First-principles data

r²SCAN predicts that hexagonal TbPt2Sn (#194) has a ρλ product along the least favorable axis of 23.6 ×10⁻¹⁶ Ω m².

r²SCAN gives monoclinic Ba3Pd3Au (#12) a ρλ product along the least favorable axis of 85.0 ×10⁻¹⁶ Ω m².

r²SCAN gives monoclinic Au5Al2 (#15) a ρλ product along the least favorable axis of 14.7 ×10⁻¹⁶ Ω m².

r²SCAN gives CaLa2RuC4 (C2/m) a ρλ product along the least favorable axis of 44.6 ×10⁻¹⁶ Ω m².

r²SCAN gives tetragonal Nb2WCo9 (#123) a ρλ product along the least favorable axis of 23.1 ×10⁻¹⁶ Ω m² and a spin polarization P of the electric current of -25 %.

r²SCAN gives orthorhombic Pd13Bi3 (#38) a ρλ product along the least favorable axis of 29.7 ×10⁻¹⁶ Ω m².

r²SCAN predicts that hexagonal InGa3Sn3 (#176) has a ρλ product along the least favorable axis of 12.5 ×10⁻¹⁶ Ω m².

r²SCAN predicts that monoclinic Nb2MnSi2 (#12) has a ρλ product along the least favorable axis of 38.2 ×10⁻¹⁶ Ω m².

r²SCAN predicts that CaFe12B6 (R-3m) has a ρλ product along the least favorable axis of 16.8 ×10⁻¹⁶ Ω m² and a spin polarization P of the electric current of 62 %.

r2SCAN+rVV10 gives orthorhombic Y4RhSe2 (#63) a ρλ product along the least favorable axis of 53.8 ×10⁻¹⁶ Ω m² and a spin polarization P of the electric current of 21 %.

r²SCAN gives tetragonal Ba2Ag4ZnIn3 (#115) a ρλ product along the least favorable axis of 22.3 ×10⁻¹⁶ Ω m².

r²SCAN gives tetragonal Hf2MnPd9 (#123) a ρλ product along the least favorable axis of 35.1 ×10⁻¹⁶ Ω m² and a spin polarization P of the electric current of 10 %.